| Crystal | Symmetry | Method | Result |
|---|---|---|---|
| GaSn | Pmmn, no. 59 | DFT (r2SCAN) | Ga 4s partial density of states at the Fermi level per eV per Ga atom 0.092; Ga 4p partial density of states at the Fermi level per eV per Ga atom 0.28; Sn 5s partial density of states at the Fermi level per eV per Sn atom 0.068; Sn 5p partial density of states at the Fermi level per eV per Sn atom 0.36 |
| Sr2In3Ge | Cm | DFT (r2SCAN) | Sr 4d partial density of states at the Fermi level per eV per Sr atom 0.37; In 5s partial density of states at the Fermi level per eV per In atom 0.060; In 5p partial density of states at the Fermi level per eV per In atom 0.26; Ge 4s partial density of states at the Fermi level per eV per Ge atom 0.072; Ge 4p partial density of states at the Fermi level per eV per Ge atom 0.28 |
| Cu2Gd2O2STe | P4mm, no. 99 | DFT (r2SCAN) | electric field gradient Vzz at Cu 1.82 ×10²¹ V/m²; EFG asymmetry parameter η at the Cu site 0.58; Cu quadrupolar coupling magnitude 9.66 MHz; highest zero-field quadrupole resonance frequency of the Cu nuclei 5.10 MHz; electric field gradient Vzz at O 0.70 ×10²¹ V/m²; EFG asymmetry parameter η at the O site 0.89 |
| BMgSc | P-3m1, no. 164 | DFT (r2SCAN) | Im ε_inter at ħω = 3 eV 5.2; Im ε_inter at ħω = 5 eV 5.2 |
| Ga2InSn3 | Pn-3m, no. 224 | DFT (r2SCAN) | calculated band gap 0.0 eV |
| Bi2O10Se3 | C2/c, no. 15 | DFT (r2SCAN) | dE_g/dP -0.1 meV/GPa; calculated volumetric deformation potential of the energy gap 0.00 eV; calculated volume deformation potential of the minimum direct band gap -0.30 eV; B 33.6 GPa |
| GaC4N2H4I3 | P-1, no. 2 | r2SCAN+rVV10 | E_form -0.2 eV/atom |
| Nb5Rh4Zn | P4/mmm, no. 123 | DFT (r2SCAN) | resistivity × MFP, worst axis 15.9 ×10⁻¹⁶ Ω m² |
| SrGa4S7 | Pmn21 | DFT (r2SCAN) | bulk/shear modulus ratio 1.73; longitudinal sound velocity 3.38 km s⁻¹; shear wave velocity 1.93 km s⁻¹; average acoustic velocity 2.15 km s⁻¹; Debye characteristic temperature 224 K; minimum lattice contribution to the thermal conductivity 0.49 W/m·K |
| Li2Pd | P6/mmm | DFT (r2SCAN) | absorption cross section per particle volume (C_abs/V) for a small sphere immersed in water, 400 to 700 nm 20 μm²/μm³; absorption cross section per particle volume (C_abs/V) for a small sphere immersed in water, 700 to 1350 nm 6.1 μm²/μm³ |
| Bi2O6VZn | Cm, no. 8 | r2SCAN+U | energy offset ΔE to the next same-spin valence band 0.89 eV |
| As3O2Sr6 | I4/mmm, no. 139 | r2SCAN+rVV10 | plasma energy 1.56 eV; root mean square (RMS) electron velocity on the Fermi surface 2.25 ×10⁵ m/s; ρ·λ 47.8 ×10⁻¹⁶ Ω m²; minimum unscreened plasma frequency 0.73 eV; ħω_p (max) 1.84 eV; ρλ product along the best axis 34.8 ×10⁻¹⁶ Ω m² |
| HfNiPd | I4mm, no. 107 | DFT (r2SCAN) | L* value 68; CIELAB a* 5; CIELAB b* (+ yellow, − blue) 0.00; chroma in the CIE L*a*b* colour space 5 |
| F5MgNi | P21/c, no. 14 | r2SCAN+U | largest local spin moment inside an integration sphere 0.91 Bohr magnetons; average spin splitting within 1 eV below the valence band maximum 0.012 eV; average spin splitting in the lowest 1 eV of unoccupied states 0.006 eV; E(best non-AM order) − E(best AM order) 0.1 meV per magnetic atom |
| C6H14Cl5MoN2O2 | P-1, no. 2 | r2SCAN+rVV10 shifted to the HSE06 gap | n (λ = 589 nm, E at 26° to a) 1.75; principal refractive index at 589 nm (axis inclined 52° to c) 1.79; refractive index for 589 nm light polarised at an angle of 37° to the b-axis 1.86 |
| Cu4La3Ru2 | C2/m, no. 12 | DFT (r2SCAN) | mean La Bader volume 22.0 Å^3; mean Ru Bader volume 24.3 Å^3; mean Cu Bader volume 18.1 Å^3 |
| Ir6Si4Zr | P-6m2, no. 187 | DFT (r2SCAN) | absorption cross section per particle volume (C_abs/V) for a small sphere immersed in water, 400 to 700 nm 10 μm²/μm³; absorption cross section per particle volume (C_abs/V) for a small sphere immersed in water, 700 to 1350 nm 4.3 μm²/μm³ |
| Ba5O9Pd2 | P321, no. 150 | DFT (r2SCAN) | E_hull 0.0 meV per atom; cohesive energy (E_coh) 4.88 eV/atom; ρ 6.55 g cm⁻³ |
| Nb2O6SrTa2 | P4/mmm, no. 123 | DFT (r2SCAN) | plasma energy 3.30 eV; root mean square (RMS) electron velocity on the Fermi surface 5.53 ×10⁵ m/s; ρ·λ 25.7 ×10⁻¹⁶ Ω m²; minimum unscreened plasma frequency 3.06 eV; ħω_p (max) 3.42 eV; ρλ product along the best axis 25.4 ×10⁻¹⁶ Ω m² |
| As4Eu3Si2 | P21/c, no. 14 | r2SCAN+rVV10 | number of electrons in occupied 4p states per As atom 3.7; normalized first moment of the occupied As 4p projected density of states about EF -3.08 eV |
| BiPd2Y | Pmmn, no. 59 | DFT (r2SCAN) | optical dielectric constant (real part, 633 nm) -4.5; imaginary permittivity ε″ at 633 nm 18 |
| Fe9ZnGe2 | I4/mmm | DFT (r2SCAN) | Fe 3d partial density of states at the Fermi level per eV per Fe atom 0.50; Zn 3d partial density of states at the Fermi level per eV per Zn atom 0.014; Ge 4s partial density of states at the Fermi level per eV per Ge atom 0.051; Ge 4p partial density of states at the Fermi level per eV per Ge atom 0.25 |
| AgAu3Mg4Sr2 | P-4m2, no. 115 | DFT (r2SCAN) | plasma energy 4.89 eV; root mean square (RMS) electron velocity on the Fermi surface 6.82 ×10⁵ m/s; ρ·λ 15.1 ×10⁻¹⁶ Ω m²; minimum unscreened plasma frequency 4.02 eV; ħω_p (max) 5.27 eV; ρλ product along the best axis 12.7 ×10⁻¹⁶ Ω m² |
| Hf2Pt3Zn2 | C2/m, no. 12 | DFT (r2SCAN) | Zn quadrupolar coupling magnitude 17.3 MHz; highest zero-field quadrupole resonance frequency of the Zn nuclei 5.18 MHz |